Computed values

Q: What does r2SCAN on HSE06 geometries give for the (S_O–V_Hf) defect complex in monoclinic HfO2 (P21/c, #14) (charge -1, spin 1/2, on the O site with 3 Hf at a mean 2.08 Å, about C1 symmetry, nucleus: O with 3 Hf at 2.05 to 2.10 Å, 2.76 Å from the atom with the most spin) (remark: this charge is never the stable one)?
A: The ¹⁷O NQCC is 1.44 MHz and the net unpaired spin inside the atomic Voronoi polyhedron is 0.014 electrons.